Calculated properties

We ran GGA-PBEsol on LaZn3Si2 in P6/mmm and found that its lattice parameter a is 5.545 Å, its lattice constant c is 3.972 Å, its theoretical density is 6.142 g/cm^3, its nearest-neighbor distance averaged over all atoms is 2.659 Å and its mean separation ⟨d⟩ between lanthanum and its 18 closest neighbors is 3.341 Å.

When GeSiO4 in Pmn21 is calculated with GGA-PBE, the calculated largest eigenvalue gap in the neighborhood of the Fermi level is 2.949 eV and the calculated energy gap between occupied and unoccupied states is 2.949 eV.

When a neutral Hf monovacancy (V_{Hf}) in hexagonal ordered Hf0.5Zr0.5N in P-6m2, #187 (supercell of 36 atoms) is calculated with GGA-PBEsol, the mean outward NN displacement Δr around the defect is 0.108 Å and the maximum atomic displacement in the host lattice is 0.112 Å.

We ran PW91 on a 2D slab of GeBi2Te4 (biaxial strain ε∥ = +1%) and found that its ionisation energy is 5.24 eV.